Computed values

We ran r2SCAN meta-GGA on alpha-MnAs (remark: doubtful: it includes the strain energy of another functional's geometry) and found that its formation energy is -0.44 eV/atom. As measured, it has a formation enthalpy of -57.7 kJ/mol (NiAs type, 298 K).
We ran GGA-PBEsol on SnS2 (tin sulfide) (space group #227) and found that its volume is 23.5 Å³/atom.
When RuNi3Si4 (ruthenium nickel silicide) (space group #6) is calculated with RPBE, the theoretical band gap is 0.00 eV.
We ran DFT-LDA on antiperovskite Fe3RhN and found that its density of states within about 0.2 eV of the Fermi level is 1.154 states/eV per atom, its spin polarisation near the Fermi level is -18.61 % and its largest spin moment on one atom is 2.368 μB.
We ran HSE06@PBE on Ba4InNbO8 (barium indium niobium oxide) (space group #12) (under 12 GPa pressure) and found that its theoretical smallest direct gap is 4.649 eV.
We ran DFT-LDA on Zr3N4 (space group Fd-3m) and found that its density is 6.022 g/cm³, its mean distance to the nearest neighbour is 2.102 Å, its lattice constant a is 8.993 Å and its mean distance from the Zr site to its first shell of neighbours is 2.152 Å. Experimentally, Zr3N4 (phase not stated) has a density of 5.9 g/cm³.
We ran SevenNet-l3i5 (machine-learned potential) on CGeSi4 (space group #44) (uniaxial strain ε = -1.5% along [100]) (remark: doubtful: it relaxed to a cell whose proportions differ from the given one's by over 8%) and found that its volume is 17.1 Å³/atom.
When intermetallic FeCo2Pd (space group #10) is calculated with EAM (force field), the lowest optical phonon at the zone centre (negative if imaginary) is 85.32 cm⁻¹.
When Mo3TlTe3 (space group P63/m) (-1.5% biaxial strain in the (10-10) plane, other dimensions held) is calculated with GGA-PBEsol, the energy relative to the unstrained cell is 5.856 meV/atom and the mean in-plane stress, positive in tension is -2.468 GPa.
When InAlN2 (indium aluminum nitride) (space group #31) (under 3 GPa pressure) is calculated with MACE-MPA-0 (machine-learned potential), the lowest optical phonon at the zone centre (negative if imaginary) is 97.42 cm⁻¹.
We ran GGA-PBEsol on Al2Ga2NAs3 (space group #6) and found that its formation energy is -0.33 eV/atom.
When CaSO4 (space group #216) (uniaxial strain ε = -1% along [111]) is calculated with HSE06 hybrid DFT, the theoretical band gap is 6.57 eV.
When Al3PAs2 (space group P3m1) is calculated with DFT-LDA, the elastic constant C13 is 40.02 GPa, the elastic constant C33 is 156.8 GPa, the elastic constant C44 is 39.54 GPa, the Poisson's ratio (Hill average) is 0.261, the Vickers hardness (empirical estimate) is 6.780 GPa and the longitudinal speed of sound in a polycrystal is 6.421 km/s.
We ran GGA-PBEsol on NaAgCr2F8 (sodium silver chromium fluoride) (space group #71) and found that its volume is 13.6 Å³/atom.
We ran GGA-PBE on W2TiVO8 (space group Pmmm) (remark: doubtful) and found that its volume is 10.8 Å³/atom.
When Cu2In5 (space group I4/mmm) is calculated with r2SCAN meta-GGA (remark: doubtful: it includes the strain energy of another functional's geometry), the formation energy is 0.08 eV/atom.
We ran optB88-vdW on cubic ZrO2 (space group #225) (remark: doubtful: it includes the strain energy of another functional's geometry) and found that its formation energy is -3.74 eV/atom. Experiment gives ZrO2 (monoclinic, P21/c) a formation enthalpy of -258.5 kcal/mol (298 K).
We ran PET-OMat-S (machine-learned potential) on BAlP2 (space group P-4m2) (+1.5% shear strain between [110] and [001]) and found that its lowest optical phonon at the zone centre (negative if imaginary) is 200.5 cm⁻¹.
When Ta3NbC4 (tantalum niobium carbide) (space group #221) ((001) plane strained biaxially by +0.8%) is calculated with GGA-PBE, the volume is 11.4 Å³/atom.
When InGaAsSb (space group #160) ((0001) plane strained biaxially by +3.6%) is calculated with GGA-PBE, the lowest optical phonon at the zone centre (negative if imaginary) is 41.10 cm⁻¹.
When YOBiS2 (space group #129) is calculated with MACE-MPA-0+D3(BJ) (machine-learned potential), the shear modulus (Hill average) is 32.83 GPa, the Young's modulus (Hill average) is 86.10 GPa, the elastic constant C11 is 153.3 GPa, the elastic constant C12 is 77.88 GPa, the elastic constant C13 is 40.26 GPa and the elastic constant C33 is 95.69 GPa.
When Sc3AlN4 (scandium aluminum nitride) (space group #12) is calculated with GGA-PBEsol, the formation energy is -1.81 eV/atom.
We ran r2SCAN meta-GGA on ZrWC (zirconium tungsten carbide) (space group #156) ((11-20) plane strained biaxially by -0.75%) and found that its volume is 14.3 Å³/atom.
We ran DFT-LDA on CuO (copper oxide) (space group #131) (keeping the AgO lattice) and found that its theoretical band gap is 0.00 eV.